Simulation summary

- Ag2HfCl6 (P-31m): SevenNet-l3i5+D3(BJ) (machine-learned potential) formation enthalpy -1.3 eV/atom
- BiSbV<sub>2</sub>O<sub>8</sub> (Pnc2): r2SCAN formation enthalpy -2.1 eV/atom
- Ti-Nb-Mn-Ru compound TiNbMnRu (P4mm): PET-OMat-S (machine-learned potential) formation enthalpy -0.4 eV/atom
- potassium copper hydride (KCuH<sub>2</sub>) (I-42d): PBEsol formation enthalpy -0.1 eV/atom
- Ca-Cu-Bi compound CaCuBi (P-62m): PET-MAD-S 1.6 (machine-learned potential) formation enthalpy -0.5 eV/atom
- Fe-Co-Ga compound Fe<sub>3</sub>Co<sub>2</sub>Ga (C2/m): MACE-MPA-0 (machine-learned potential) formation enthalpy -0.1 eV/atom
- Pd-Sn-Bi compound Pd<sub>9</sub>Sn<sub>2</sub>Bi (P4/mmm): TM (remark: doubtful: it includes the strain energy of another functional's geometry) formation enthalpy -0.5 eV/atom
- Rh-Ag-Sn compound Rh<sub>2</sub>AgSn<sub>2</sub> (P4/mbm): AM05 (remark: doubtful: it includes the strain energy of another functional's geometry) formation enthalpy -0.3 eV/atom